r²SCAN run on MgVAsO6 [Cm], +0.75% uniaxial strain along [001] finished: length of lattice vector a = 9.505 angstrom, unit-cell parameter b = 3.589 angstrom, lattice constant c = 6.627 angstrom, crystal density = 3.718 g/cm³, nearest-neighbor distance averaged over all atoms = 1.734 angstrom, min. As–1NN distance = 1.652 angstrom
GGA-PBEsol run on ordered Sn0.0625Ge0.3125Si0.625 [P1], -1.2% uniaxial strain along [010] finished: maximum first-shell bond length around tin = 2.563 angstrom, mean transverse strain ε_trans = 0.258 %
GGA-PBEsol run on MgSnO3 [R3c], -3% uniaxial strain along [0001] finished: frequency of the lowest Γ-point optical mode (negative values denote imaginary frequencies) = 192.0 cm⁻¹
GGA-PBEsol run on ZrSnTe4, isolated sheet finished: density of states within about 0.2 eV of the Fermi energy = 0.331 states/eV per atom
GGA-PBE run on ZrRuB [P-62m] (remark: doubtful: it includes the strain energy of another functional's geometry) finished: heat of formation = -0.69 eV/atom
PET-MAD-S 1.6 (machine-learned potential) run on Ga7P6As [R3m], +6.75% shear strain between [0001] and [1-100] finished: energy relative to the unstrained structure = 12.88 meV per atom, shear component of the stress tensor = 3.045 GPa
HSE run on BiSbSe3, isolated sheet, +1.2% biaxial strain in its plane (remark: doubtful) finished: E_vac − E_CBM = 5.20 eV
GGA-PBEsol run on SnGeSSe [Pm] finished: theoretical direct gap E_g,dir = 0.834 eV
GGA-PBE run on RuCuAl4 [I422] finished: density of states within about 0.2 eV of the Fermi energy = 0.510 states/eV per atom, isotropically averaged Drude plasma energy = 5.695 eV, in-plane Drude plasma frequency = 6.290 eV, bare c-axis plasma frequency ω_p,c = 4.263 eV, direction-averaged ρλ = 9.781 10⁻¹⁶ Ω m², (ρλ)_ab = 8.116 10⁻¹⁶ Ω m²
rev-vdW-DF2 run on InB3N2P2 [Cm], on the lattice of GaB3N2P2 finished: nearest-neighbor distance averaged over all atoms = 1.735 angstrom, average nearest-neighbor distance at the 4-coordinate In site = 2.115 angstrom
GGA-PBEsol run on cubic perovskite BaFeO3 finished: heat of formation = -2.05 eV/atom
Tersoff (force field) run on ordered Ge0.25Si0.75 [P3m1], at 2 GPa finished: volume = 20.2 Å³/atom
GGA-PBEsol run on HfZrSi2O8 [Amm2] finished: heat of formation = -2.75 eV/atom
PET-OMAD-S (machine-learned potential) run on ordered InAs0.25Sb0.75 [Amm2] finished: frequency of the lowest Γ-point optical mode (negative values denote imaginary frequencies) = 34.97 cm⁻¹
LDA run on Sc2InN3 [C2/m], -2.4% biaxial strain in the (001) plane, other dimensions held finished: harmonic mean of the directional hole effective masses = 0.449 m_e, average in-plane normal stress (+ tensile, − compressive) = -14.46 GPa
AM05 run on KLaNBr [R3m], +1.6% biaxial strain in the (11-20) plane finished: energy relative to the unstrained structure = 2.988 meV per atom, average in-plane normal stress (+ tensile, − compressive) = 1.156 GPa